MoB [I41/amd], (110) surface, 5.5 Å film by PBEsol => E_surf 3.17 J m⁻²
L10 PdNi(110), 3.8 Å slab by PBEsol => E_surf 2.08 J m⁻²
Zr2CSe [R-3m], (11-20) surface, 6.9 Å film by PBE (remark: doubtful: it includes the strain energy of another functional's geometry) => E_surf 1.78 J m⁻²
tetragonal LaSi2NbO8(100) [I-4m2], 10.4 Å slab by PBEsol (remark: doubtful: it includes the strain energy of another functional's geometry) => E_surf 0.46 J m⁻²
eta-AuSn4(001) [Ccce], 9.8 Å slab by PET-MAD-S 1.6 (machine-learned potential) => E_surf 0.44 J m⁻²
zincblende InAs(110) [F-43m], 12.9 Å slab by PBE => E_surf 0.48 J m⁻²; vs observed: surface energy = 0.43 J/m² (single crystal, (110) face, indentation)
monoclinic Pt3S2Se4(010) [C2/m], 7.4 Å slab by PBE (remark: doubtful: it includes the strain energy of another functional's geometry) => E_surf 0.98 J m⁻²
NbPS [Immm], (001) surface, 18.0 Å film by r²SCAN (remark: doubtful: it includes the strain energy of another functional's geometry) => E_surf 1.36 J m⁻²
orthorhombic Ta2O5(010) [Cmmm], 6.6 Å slab by PBEsol (remark: doubtful: it includes the strain energy of another functional's geometry) => E_surf 0.81 J m⁻²
orthorhombic TaNbAsP(010) [Imm2], 5.2 Å slab by PBE => E_surf 2.54 J m⁻²
L21 VMn2Al(110), 6.2 Å slab by r2SCAN+rVV10 (remark: doubtful: it includes the strain energy of another functional's geometry) => E_surf 2.21 J m⁻²
NiAg3 [Pm-3m], (111) surface, 4.6 Å film by PBEsol (remark: doubtful: it includes the strain energy of another functional's geometry) => E_surf 1.19 J m⁻²
orthorhombic PtNi2Al3(100) [Cmmm], 8.3 Å slab by PBEsol => E_surf 1.56 J m⁻²
monoclinic In3Al2GaP3As3(010) [Cm], 12.3 Å slab by LDA (remark: doubtful: it includes the strain energy of another functional's geometry) => E_surf 0.85 J m⁻²
dhcp Al [P63/mmc], (0001) surface, 16.4 Å film by SCAN (remark: doubtful: it includes the strain energy of another functional's geometry) => E_surf 0.98 J m⁻²; vs observed: Al (Fm-3m): mean surface energy = 0.98 J/m² (crystal-vapor)
tetragonal SrCu2S2(100) [I4/mmm], 11.2 Å slab by r2SCAN+D3(BJ)-ATM => E_surf 1.10 J m⁻²
tetragonal K5Ca2Bi3(100) [I4/mmm], 5.7 Å slab by PET-OMAD-S (machine-learned potential) => E_surf 0.25 J m⁻²
BaTaS3 [P63/mmc], (10-10) surface, 6.0 Å film by PBEsol (remark: doubtful: it includes the strain energy of another functional's geometry) => E_surf 0.36 J m⁻²
zincblende AlP(110) [F-43m], 17.5 Å slab by PBE => E_surf 0.89 J m⁻²
rhombohedral LuYPCl(11-20) [R3m], 7.8 Å slab by PBEsol => E_surf 1.15 J m⁻²
B2 NiAl(110) [Pm-3m], 12.0 Å slab by LDA => E_surf 1.87 J m⁻²
ferroelectric orthorhombic HfO2(100), 5.3 Å slab by rev-vdW-DF2 (remark: doubtful: it includes the strain energy of another functional's geometry) => E_surf 1.53 J m⁻²
rhombohedral ScGaO3(11-20) [R3c], 7.8 Å slab by PBE => E_surf 1.26 J m⁻²
trigonal Hf2CrN3(10-10) [P-3m1], 11.0 Å slab by MACE-MPA-0 (machine-learned potential) => E_surf 2.27 J m⁻²